Simulation summary

WOSe (space group P-6m2, no. 187), -3% uniaxial strain along [0001] / rev-vdW-DF2 / softest optical mode frequency at q = 0 (negative if unstable) 21.38 cm^-1
Ga3Al3N4As2 (space group Pmm2, no. 25), +1% uniaxial strain along [010] / PET-MAD-S 1.6 (machine-learned potential) / cell volume per atom 14 Å3/atom
Mg (space group Im-3m, no. 229) / MEAM (force field) / arithmetic mean of the Voigt and Reuss shear moduli 18.68 GPa / E_VRH 48.06 GPa / stiffness matrix element C11 46.78 GPa / stiffness matrix element C12 32.86 GPa / stiffness matrix element C44 35.25 GPa / VRH Poisson's ratio 0.286; vs experiment: Mg (P63/mmc): Young's modulus 44 GPa (tensile), Poisson's ratio 0.29 (isotropic); Mg (hcp, P63/mmc): shear modulus 17 GPa
PdCu2AuSn2 (space group I4mm, no. 107) / PBE / DOS within ~0.2 eV of EF 0.313 states/eV per atom
SnSi3O8 (space group Immm) / r2SCAN / electron band mass 0.36 m0
KNa2AuO2 (space group I4mm, no. 107) / PBEsol+D4 / stiffness matrix element C11 76.42 GPa / stiffness matrix element C12 16.89 GPa / stiffness matrix element C13 36.86 GPa / stiffness matrix element C33 52.18 GPa / stiffness matrix element C44 -1.46 GPa
Sc2BiCoO6 (space group Cc, no. 9) / PBE+U / cell volume per atom 13 Å3/atom
cubic diamond (C), -1% biaxial strain in the (001) plane / r2SCAN / electron band mass 0.37 m0; vs experiment: unstrained C (diamond, Fd-3m): electron mass 0.386 m_e (single crystal, conductivity, time-resolved cyclotron resonance)